First-principles data

initially clean Co(0001) after adsorption of 9.5 H atoms per nm², removal of one surface atom as Co(g), 0.63 nm² cell
functional: rev-vdW-DF2//r2SCAN+rVV10
remark: not checked against measurements; an upper bound; its electronic state is in doubt
energy of removal at the most favourable site found, using surface ligands where any are needed: 6.65 eV

HCl/anatase-TiO2(001) (coverage 5.5 nm⁻², clean starting surface), removal of one surface atom as TiCl4(g), 1.28 nm² cell
functional: r2SCAN+rVV10
remark: not checked against measurements; a rebuilt layer, which a real surface needn't reach; an upper bound; the starting surface has a lower form
energy of removal at the most favourable site found, using surface ligands where any are needed: 3.59 eV

initially clean Rh(111) after adsorption of 16.1 O atoms per nm², removal of one surface atom as Rh(g), 0.75 nm² cell
functional: rev-vdW-DF2//r2SCAN+rVV10
remark: not checked against measurements; an upper bound; its electronic state is in doubt; r2SCAN+rVV10's magnetism here may be an artefact
energy of removal at the most favourable site found, using surface ligands where any are needed: 7.07 eV

initially bare tetragonal SrTiO3(001), TiO2-ended, after replacing 5.0 O per nm² by 2 Cl each, removal of one surface atom as SrCl2(g), 1.21 nm² cell
functional: rev-vdW-DF2//r2SCAN+rVV10
remark: not checked against measurements; a rebuilt layer, which a real surface needn't reach; an upper bound
energy of removal at the most favourable site found, using surface ligands where any are needed: 4.95 eV

initially unpassivated In0.5Ga0.5As(110) with chlorine adsorbed to an areal density of 11.0 atoms/nm², removal of one surface atom as InCl3(g), 1.46 nm² cell
functional: RPBE//r2SCAN+rVV10
remark: not checked against measurements; a rebuilt layer, which a real surface needn't reach; an upper bound; the alloy is an ordered stand-in
energy of removal at the most favourable site found, using surface ligands where any are needed: 0.15 eV

4H-SiC(000-1), with one H on each top C atom, after replacing 9.2 H per nm² by F, removal of one surface atom as SiF(g), 0.98 nm² cell
functional: RPBE//r2SCAN+rVV10
remark: not checked against measurements; a rebuilt layer, which a real surface needn't reach; an upper bound; on the hexagonally stacked one of this polytype's two terraces; this coverage is unstable against its neighbours, or a lower structure was missed
energy of removal at the most favourable site found, using surface ligands where any are needed: 6.30 eV

Ge(100)-(2×1), with one H on each dimer atom, after replacing 6.3 H per nm² by Cl, removal of one surface atom as GeCl(g), 1.28 nm² cell
functional: r2SCAN+rVV10
remark: not checked against measurements; an upper bound
energy of removal at the most favourable site found, using surface ligands where any are needed: 4.74 eV

a-Si2N2O with NH2, OH and NH at 1.7, 3.4 and 3.4 per nm² respectively, after adsorption of 3.4 HCl per nm², removal of one surface atom as SiCl4(g), 1.18 nm² cell
functional: r2SCAN+rVV10
remark: not checked against measurements; a rebuilt layer, which a real surface needn't reach; an upper bound; one patch of a glass that a learned potential made; the starting surface has a lower form
energy of removal at the most favourable site found, using surface ligands where any are needed: 6.10 eV

Si0.5Ge0.5(100) with 13.1 O atoms per nm² adsorbed onto its 2×1 phase of doubly H-occupied dimers (one H on each atom), removal of one surface atom as SiO(g), 1.23 nm² cell
functional: HSE06//r2SCAN+rVV10
remark: not checked against measurements; a rebuilt layer, which a real surface needn't reach; an upper bound; one random arrangement of the alloy
energy of removal at the most favourable site found, using surface ligands where any are needed: 4.50 eV

initially bare NbN(100), after replacing 1.3 N per nm² by 3 F each, removal of one surface atom as NbF(g), 0.78 nm² cell
functional: r2SCAN+rVV10
remark: not checked against measurements; an upper bound
energy of removal at the most favourable site found, using surface ligands where any are needed: 8.03 eV

initially unpassivated ZrN(100) with hydrogen adsorbed to an areal density of 9.5 atoms/nm², removal of one surface atom as Zr(g), 0.84 nm² cell
functional: r2SCAN+rVV10
remark: not checked against measurements; an upper bound
energy of removal at the most favourable site found, using surface ligands where any are needed: 10.47 eV

Si(111), with one OH on each top Si atom, after replacing 5.2 OH per nm² by F, removal of one surface atom as SiF4(g), 1.15 nm² cell
functional: RPBE//r2SCAN+rVV10
remark: not checked against measurements; an upper bound
energy of removal at the most favourable site found, using surface ligands where any are needed: 4.07 eV

initially clean Au(111) after adsorption of 1.1 O atoms per nm², removal of one surface atom as Au(g), 0.87 nm² cell
functional: r2SCAN+rVV10
remark: not checked against measurements; an upper bound
energy of removal at the most favourable site found, using surface ligands where any are needed: 4.81 eV

GaN(10-10) (one OH per top Ga, one H per top N) after HF adsorption of 8.1 nm⁻², removal of one surface atom as NH3(g), 0.99 nm² cell
functional: HSE06//r2SCAN+rVV10
remark: not checked against measurements; a rebuilt layer, which a real surface needn't reach; an upper bound
energy of removal at the most favourable site found, using surface ligands where any are needed: 1.26 eV

amorphous SiO2 with free OH (rearranged, 2.8 HF adsorbed per nm²), removal of one surface atom as H2O(g), 1.45 nm² cell
functional: HSE06//r2SCAN+rVV10
remark: not checked against measurements; a rebuilt layer, which a real surface needn't reach; an upper bound; one patch of a glass that a learned potential made
energy of removal at the most favourable site found, using surface ligands where any are needed: 0.61 eV

initially bare W(100), after adsorbing 15.0 F per nm², removal of one surface atom as WF6(g), 0.80 nm² cell
functional: rev-vdW-DF2//r2SCAN+rVV10
remark: not checked against measurements; an upper bound; r2SCAN+rVV10's magnetism here may be an artefact
energy of removal at the most favourable site found, using surface ligands where any are needed: 4.64 eV